Calculated properties

Within TASK on r2SCAN geometries, In2O3:Mo (Ia-3, [Mo] = 4.8×10²⁰ cm⁻³, 1.56% of In sites) (neutral dopants periodically arranged on sites of symmetry -3 with 6-fold oxygen coordination, undoped lattice constants from r2SCAN, SOC omitted) (remark: not checked against measurements; another form is close in energy, and other methods may prefer it; dopant states pin the Fermi level, so the carrier count is an estimate) is found to have a first moment of the majority-spin Mo d-derived conduction-band level, measured from the VBM of 2.79 eV, a bottom edge of the Mo d level (majority spin) in the CB relative to the VBM of 2.59 eV, a top of the majority-spin Mo d level in the conduction band above the valence band edge of 2.87 eV, a filling of the majority-spin Mo d level in the conduction band of 98 % and a share on Mo of the majority-spin Mo d level in the conduction band of 78 %.